Ni3AgSb2Bi (space group Cm), +0.75% axial strain in the [001] direction by PBEsol → N(E) within ~0.2 eV of EF 0.458 states/eV per atom, strain-induced change in total energy 0.365 meV per atom, uniaxial stress σ (positive in tension) 0.795 GPa
Ta3Pt4 (space group I4/mmm) by MGGAC → N(E) within ~0.2 eV of EF 0.451 states/eV per atom
ZrPdAuIn (space group F-43m) by r2SCAN → N(E) within ~0.2 eV of EF 0.418 states/eV per atom, average Fermi velocity 6.165 10⁵ m/s
ZrTiV3Ir (space group R3m) by r2SCAN → N(E) within ~0.2 eV of EF 0.495 states/eV per atom
Cs2CrBr6 (space group Fm-3m) by TPSS → N(E) within ~0.2 eV of EF 1.571 states/eV per atom, spin polarization near the Fermi level 51.17 %, maximum local spin moment 2.656 Bohr magnetons
Re3Se4Te2 (space group P3m1), under 3 GPa by rSCAN → N(E) within ~0.2 eV of EF 0.841 states/eV per atom
WNi (space group Pmma) by WC → N(E) within ~0.2 eV of EF 0.745 states/eV per atom, average Fermi velocity 3.925 10⁵ m/s
Lu2InSi2 (space group Immm) by r²SCAN+SOC → N(E) within ~0.2 eV of EF 0.404 states/eV per atom
Fe4IrPdGe2 (space group P-4m2) by PBEsol → N(E) within ~0.2 eV of EF 0.622 states/eV per atom, spin polarization near the Fermi level -46.00 %, maximum local spin moment 2.705 Bohr magnetons
HfTiNbPb (space group P4mm) by HSE12 → N(E) within ~0.2 eV of EF 0.394 states/eV per atom, average Fermi velocity 5.749 10⁵ m/s, Hill shear modulus 59.10 GPa, Young's modulus E in the Hill approximation 153.8 GPa, elastic constant C11 190.7 GPa, elastic constant C12 113.0 GPa
TaV3Pt4 (space group Pmm2) by r2SCAN → N(E) within ~0.2 eV of EF 0.687 states/eV per atom
Hf3Pb (space group Cmcm) by HSE06 → N(E) within ~0.2 eV of EF 0.576 states/eV per atom
Ba2RuZnO6 (space group Fm-3m) by BEEF-vdW (remark: not the ground state) → N(E) within ~0.2 eV of EF 0.522 states/eV per atom, spin polarization near the Fermi level 98.92 %, maximum local spin moment 1.277 Bohr magnetons
WPdNi2Ge2 (space group P4mm), under +2.25% shear between [110] and [001] by optPBE-vdW → N(E) within ~0.2 eV of EF 0.766 states/eV per atom
V4Mo3Co (space group P4/mmm) by PBEsol → N(E) within ~0.2 eV of EF 0.929 states/eV per atom, spin polarization near the Fermi level 16.50 %, maximum local spin moment 0.851 Bohr magnetons
UB2C (space group Pmma) by PBEsol → N(E) within ~0.2 eV of EF 1.059 states/eV per atom